{"formula": "BiGaSnTe", "sg": "R3m", "xc": "rVV10", "incompressibility [GPa]": 26}
{"formula": "ULiO3", "sg": "R3c", "xc": "PBEsol", "average volume per atom [Å3/atom]": 12.6}
{"formula": "L12 Fe3Ge", "case": "substitutional magnesium on the iron site (Mg_Fe), on 1 of 24 sublattice sites", "xc": "r²SCAN", "DOS near EF (about ±0.4 eV) [states/eV per atom]": 0.535, "DOS spin polarization near EF [%]": -5.99, "total magnetization of the cell [Bohr magnetons]": 56.16, "maximum atom-resolved spin moment [Bohr magnetons]": 2.566}
{"formula": "Zr3PtPd2Al3", "sg": "P-62m", "case": "(10-10) surface, 17.9 Å film", "xc": "WC", "electron work function [eV]": 3.24}
{"formula": "double perovskite AlSr2SbO6", "case": "neutral antimony vacancy (V_Sb), 40-atom supercell", "xc": "PBEsol", "average outward relaxation of the first-neighbor shell around the defect [angstrom]": 0.094, "maximum host-atom displacement [angstrom]": 0.244}
{"formula": "PdHfSi2", "sg": "Pmc21", "case": "(010) slab, 13.9 Å thin film", "xc": "r2SCAN+rVV10+SOC", "remark": "doubtful: it includes the strain energy of another functional's geometry", "surface formation energy [J m⁻²]": 2.82}
{"formula": "AgNb6BaO9", "sg": "I212121", "case": "distant pair", "xc": "r2SCAN+D3(BJ)", "DOS near EF (about ±0.4 eV) [states/eV per atom]": 0.324, "defect–defect interaction energy (negative if attractive) [eV]": 0.069}
{"formula": "Zn2Cu2Ca3P4", "sg": "P-3m1", "case": "neutral interstitial hydrogen (H_i), 44-atom supercell", "xc": "r²SCAN", "maximum host-atom displacement [angstrom]": 0.244}
{"formula": "PdHf6As2", "sg": "P31m", "case": "neutral arsenic vacancy (V_As), 27-atom supercell", "xc": "PBEsol", "DOS near EF (about ±0.4 eV) [states/eV per atom]": 0.790}
{"formula": "SnCrV3Te8", "sg": "R3m", "xc": "r2SCAN+rVV10", "DOS near EF (about ±0.4 eV) [states/eV per atom]": 0.312, "DOS spin polarization near EF [%]": 63.97, "maximum atom-resolved spin moment [Bohr magnetons]": 3.333}
{"formula": "trimanganese dinitride (Mn3N2)", "sg": "R-3c", "xc": "PBEsol", "net magnetic moment μ [Bohr magnetons per atom]": 0.71}
{"formula": "GaAl4AsSb4", "sg": "R3m", "case": "P substituting for Sb (site 3 of 4), 1 in 28", "xc": "r²SCAN", "substitutional energy [eV]": -0.73}